DFT results

Calculations on Cs2AgCuTe2 [P-6m2, #187] with mBEEF yield a mean electron effective mass of 0.11 electron masses.
Calculations on Li5HF4 [R-3m] (+4.5% biaxial strain in the (0001) plane, other dimensions held) with HSE06 yield a mean electron effective mass of 0.72 electron masses.
With HSE06, we obtain for CsNaZnS2 [C2/c] (+3% uniaxial strain along [100]) a mean electron effective mass of 0.27 electron masses.
With rSCAN, we obtain for ordered Si0.125Ge0.875 [P-4m2, #115] (at 3 GPa) (remark: doubtful) a mean electron effective mass of 0.26 electron masses.
With r²SCAN, we obtain for tristrontium dinitride [C2/m, #12] a mean electron effective mass of 0.26 electron masses.
Calculations on C7H6BrN3O4S2 [P1, #1] with LDA (remark: doubtful) yield a mean electron effective mass of 4.15 electron masses.
With PBEsol, we obtain for ordered Cd0.2Hg0.4Zn0.4S [R3m, #160] (at 2 GPa) a mean electron effective mass of 0.06 electron masses.
With PBEsol, we obtain for ordered Rb0.4Na0.6Br [C2/m, #12] (+0.5% uniaxial strain along [001]) a mean electron effective mass of 0.34 electron masses.
Calculations on HgTa2O6 [P4_2/mnm, #136] with BEEF-vdW yield a mean electron effective mass of 1.10 electron masses.
With rev-vdW-DF2, we obtain for CS2 [P42/mnm] (remark: doubtful) a mean electron effective mass of 1.11 electron masses.
Calculations on LiTaTe2 [P63/mmc] with mTASK yield a mean electron effective mass of 0.43 electron masses.
With OFR2, we obtain for KTlCdSnSe4 [I222, #23] (remark: doubtful) a mean electron effective mass of 0.48 electron masses.